Computed values

r2SCAN+rVV10 gives a Pca2_1 Hf0.5Zr0.5O2 (100) slab in vacuum (6 cation layers) (polar axis c, Hf and Zr in alternate planes, 1×2 cell, bare, doped with 1 Ti for Hf per 51 Å² cell, dopants in the second cation layer at the face with the lower vacuum level before doping) (remark: not checked against measurements) a mean change on doping in the bond vectors of cation layer 1 (counted from the face with the higher vacuum level before doping) of 0.01 Å, a mean change on doping in the bond vectors of cation layer 2 (counted from the face with the higher vacuum level before doping) of 0.01 Å, a mean change on doping in the bond vectors of cation layer 3 (counted from the face with the higher vacuum level before doping) of 0.02 Å, a mean change on doping in the bond vectors of cation layer 4 (counted from the face with the higher vacuum level before doping) of 0.05 Å, a mean change on doping in the bond vectors of cation layer 5 (counted from the face with the higher vacuum level before doping) of 0.16 Å and a mean change on doping in the bond vectors of cation layer 6 (counted from the face with the higher vacuum level before doping) of 0.11 Å.
r2SCAN+rVV10 gives a Pca2_1 ZrO2 (111) slab in vacuum (6 cation layers) (P along c, +P face capped with 1 OH⁻ and −P face with 1 H⁺, 1 Sr substituting Zr plus 1 O vacancy per 46 Å² cell, dopants at the film center) (remark: not checked against measurements; the doped film is only metastable) a mean change on doping in the bond vectors of cation layer 1 (counted from the polarization's positive face) of 0.02 Å, a mean change on doping in the bond vectors of cation layer 2 (counted from the polarization's positive face) of 0.04 Å, a mean change on doping in the bond vectors of cation layer 3 (counted from the polarization's positive face) of 0.15 Å, a mean change on doping in the bond vectors of cation layer 4 (counted from the polarization's positive face) of 0.63 Å, a mean change on doping in the bond vectors of cation layer 5 (counted from the polarization's positive face) of 0.29 Å and a mean change on doping in the bond vectors of cation layer 6 (counted from the polarization's positive face) of 0.07 Å.
r2SCAN+rVV10 gives a free-standing (001) slab of monoclinic (P21/c) ZrO2 with 6 cation layers ((2×1) slab cell, clean, 2 Y-for-Zr substitution and 1 V_O per 54 Å² surface unit cell, dopants at the slab centre) (remark: not checked against measurements; the doped film is only metastable) a mean change on doping in the bond vectors of cation layer 1 (counted from the surface, mean of both faces) of 0.16 Å, a mean change on doping in the bond vectors of cation layer 2 (counted from the surface, mean of both faces) of 0.29 Å and a mean change on doping in the bond vectors of cation layer 3 (counted from the surface, mean of both faces) of 0.46 Å.